| crystal | space group | case | functional | remark | ω_max(Γ) [cm^-1] |
|---|---|---|---|---|---|
| In₂Ti₂O₇ | C2/m | -3% biaxial strain in the (001) plane | CAM-B3LYP+SOC | without LO-TO splitting | 941 |
| Ba₄Si₂SeS₇ | P1 | - | r2SCAN | without LO-TO splitting | 534 |
| Cs₂V₂TeSSe₄ | P1 | - | PET-MAD-S 1.6 (machine-learned potential) | without LO-TO splitting | 447 |
| Ba₆MgZnS₈ | R32 | - | MACE-MPA-0 (machine-learned potential) | without LO-TO splitting | 391 |
| CsMg₄PAs₂ | P4/mmm | -2% biaxial strain in the (100) plane | HSE06 | without LO-TO splitting | 330 |
| TiW₂O₈ | P-3m1 | on the lattice of HfW2O8 | HSE06+D3 | without LO-TO splitting | 1042 |
| Mg₂C | Fm-3m | +1.5% biaxial strain in the (001) plane | BLYP | without LO-TO splitting | 360 |
| AuCuAl2Se4 | I-4 | - | PBEsol | without LO-TO splitting | 361 |